Simulation summary

ordered BaGeAs0.5P1.5 (C2), -0.8% axial strain in the [001] direction by vdW-DF-C09 → energy relative to the unstrained structure 0.380 meV/atom, tension-positive uniaxial stress -0.594 GPa
Bi2TeO6 (Cmce), -3% (100) biaxial strain, out-of-plane dimension fixed by DFT-r2SCAN (remark: doubtful) → energy relative to the unstrained structure 25.25 meV/atom